First-principles data

| formula | symmetry | case | method | average outward breathing displacement of the defect's nearest neighbours [Å] | max. displacement of host atoms [Å] |
|---|---|---|---|---|---|
| Sn$_{5}$C$_{4}$Ge | Cm, #8 | neutral missing carbon atom (V$_{C}$) (site 1 of 4), 30 atoms per supercell | r2SCAN+rVV10 | -0.229 | 1.293 |
| SnGe3Si2N8 | Pm | neutral N vacancy (site 8 of 8), 28-atom cell | r2SCAN meta-GGA | -0.074 | 0.325 |
| C15 ZrMo$_{2}$ | Fd-3m, #227 | neutral molybdenum on the zirconium site (Mo$_{Zr}$), 24 atoms per supercell | r2SCAN meta-GGA | -0.020 | 0.026 |
| ilmenite-type manganese metagermanate | - | neutral missing germanium atom (V$_{Ge}$), 40 atoms per supercell | DFT (PBEsol) | 0.227 | 0.425 |
| Ga2Al2PAs3 | P1 | neutral As vacancy (site 3 of 3), 32-atom cell | DFT (PBE) | -0.176 | 0.695 |
| Sb$_{6}$SeTe$_{8}$ | Cm, #8 | neutral missing tellurium atom (V$_{Te}$) (site 4 of 5), 30 atoms per supercell | r2SCAN+D3(BJ) | -0.072 | 0.304 |
| SrScIr$_{4}$ | F-43m, #216 | neutral missing strontium atom (V$_{Sr}$), 24 atoms per supercell | DFT (PBEsol) | -0.166 | 0.306 |
| Li$_{3}$Ti$_{8}$O$_{16}$ | P-4m2, #115 | neutral missing oxygen atom (V$_{O}$) (site 4 of 4), 27 atoms per supercell | DFT (PBEsol) | 0.066 | 0.087 |